Simulation summary

crystal & symmetry & system & functional & remark & E_f [eV] \\
\hline
CaMo6Te6 & P-6 & neutral Mo interstitial, 26-atom cell, from the pure elements & DFT-r2SCAN & - & 3.4 \\
BaPd2PSb & #139 & neutral Pd vacancy defect (next to 4 Sb), pure-element reservoirs, 30-atom supercell & DFT-PBEsol & - & 1.2 \\
AgI & P63mc & neutral I vacancy (site 2 of 2), 32-atom cell, I-rich & r2SCAN+D3(BJ) & - & 3.1 \\
Zr2Br5Cl & Amm2 & neutral Cl vacancy, 32-atom cell, from the pure elements & DFT (LDA) & doubtful: it includes the strain energy of another functional's geometry & 4.5 \\
LiBaSb & P63/mmc & neutral Li vacancy, 24-atom cell, from the pure elements & DFT-PBEsol & - & 1.5 \\
SrAlSiN3 & #4 & neutral Si-on-Al antisite, pure-element reservoirs, 48-atom supercell & GAM & doubtful: it includes the strain energy of another functional's geometry & 1.9 \\
Ca9Bi3N2 & #164 & neutral C interstitial defect, pure-element reservoirs, 28-atom supercell & BLYP & doubtful: it includes the strain energy of another functional's geometry & -1.2 \\
NaBa3Ta2O9 & P-3m1 & neutral Ba vacancy (site 1 of 2), 30-atom cell, from the pure elements & PET-OMat-S (machine-learned potential) & - & 7.7 \\
HgZn2Te3 & Pm & neutral Zn vacancy (site 3 of 4), 24-atom cell, from the pure elements & DFT-r2SCAN & - & 2.2 \\
ordered ZnSe0.125Te0.875 & #156 & neutral H interstitial defect, pure-element reservoirs, 48-atom supercell & DFT (LDA) & doubtful: it includes the strain energy of another functional's geometry & 1.6 \\
CaPdCd & #62 & neutral Pd-on-Cd antisite, pure-element reservoirs, 24-atom supercell & PET-OMAD-S (machine-learned potential) & - & 0.1 \\
Pt3Pd13 & #38 & neutral Pd vacancy defect (site 7 of 7), Pt-rich limit, 32-atom supercell & DFT-r2SCAN & - & 1.1 \\
Mg6ZnAl & P-6m2 & neutral Zn vacancy, 48-atom cell, from the pure elements & DFT-HSE06 & doubtful: it includes the strain energy of another functional's geometry & 0.9 \\
TaTi3Si2Ge2 & #25 & neutral Ta-on-Ge antisite (site 1 of 2), pure-element reservoirs, 32-atom supercell & DFT-PBEsol & - & 1.1 \\
CaLa6Te8 & #139 & neutral La vacancy defect, pure-element reservoirs, 30-atom supercell & TM & doubtful: it includes the strain energy of another functional's geometry & 2.6 \\
AgAuAl2O4 & #187 & neutral Ag vacancy defect, pure-element reservoirs, 32-atom supercell & DFT-r2SCAN & - & 0.6 \\